Computed values

Calculations on FeZn2Ga [I4/mmm] with r2SCAN meta-GGA yield a wavelength at the reflectance minimum of 700 nm and a reflectance at the dip minimum of 54 %.
With r2SCAN meta-GGA, we obtain for SrPt2ZnIn [I-4m2] a wavelength at the reflectance minimum of 550 nm and a reflectance at the dip minimum of 47 %.
With r2SCAN meta-GGA, we obtain for Cu2ZrIn [P63/mmc] a wavelength at the reflectance minimum of 430 nm and a reflectance at the dip minimum of 45 %.
With r2SCAN meta-GGA, we obtain for La2CuGa3Al4 [P-4m2] a wavelength at the reflectance minimum of 460 nm and a reflectance at the dip minimum of 56 %.